Calculated properties

rVV10 run on HfZrTiS6 in P3m1 finished: formation energy = -1.59 eV/atom